DFT results

[HSE06] AuAg2 (Immm, No. 71), (100) face, film thickness 8.5 Å (remark: doubtful): DOS within ~0.2 eV of EF = 0.236 states/eV per atom
[HSE06] Ti5IrGa2 (I4/mmm, No. 139), (100) face, film thickness 4.5 Å: DOS within ~0.2 eV of EF = 0.639 states/eV per atom
[HSE06] Hf4MoPd (P4/mmm, No. 123), (110) face, film thickness 7.0 Å: DOS within ~0.2 eV of EF = 0.664 states/eV per atom
[mBEEF] Hf2Co2Zn (Immm, No. 71), (100) face, film thickness 8.0 Å: DOS within ~0.2 eV of EF = 0.698 states/eV per atom
[BEEF-vdW] Ti7Nb3 (C2/m, No. 12): DOS within ~0.2 eV of EF = 1.639 states/eV per atom
[BEEF-vdW] Cd4SnS3Te2 (R3m, No. 160): DOS within ~0.2 eV of EF = 0.180 states/eV per atom
[optB88-vdW] NbW3Mo2 (Imma, No. 74), (010) face, film thickness 9.5 Å: DOS within ~0.2 eV of EF = 0.878 states/eV per atom
[PBEsol] BaGa (P63/mmc): DOS within ~0.2 eV of EF = 1.003 states/eV per atom
[r²SCAN] NiAu2Sn4 (C2/m), (110) surface, 7.7 Å film: DOS within ~0.2 eV of EF = 0.454 states/eV per atom
[PBEsol] Zr8N2O (C2/m), (010) surface, 7.6 Å film: DOS within ~0.2 eV of EF = 0.802 states/eV per atom
[HSE06] V2IrC (R3m, No. 160), (11-20) face, film thickness 4.2 Å: DOS within ~0.2 eV of EF = 0.687 states/eV per atom
[r²SCAN] Co2NiCu2 (I4mm, No. 107), (110) face, film thickness 5.2 Å: DOS within ~0.2 eV of EF = 0.876 states/eV per atom, electron spin polarization in an energy window around EF = -67.79 %, maximum local spin moment = 2.028 μ_B
[LDA] TaMoTe4 (Pmn21), sheet, 2 layers: DOS within ~0.2 eV of EF = 0.452 states/eV per atom
[HSE06] Nb5V (C2/m, No. 12), (110) face, film thickness 12.2 Å: DOS within ~0.2 eV of EF = 0.945 states/eV per atom
[PBEsol] YRhZn (P-62m), (10-10) surface, 6.1 Å film: DOS within ~0.2 eV of EF = 0.541 states/eV per atom
[HSE06] Sc2HfCu, (110) film, about 9 Å thick (on the ordered crystal's own axes), with Ag for the outermost Cu: DOS within ~0.2 eV of EF = 0.886 states/eV per atom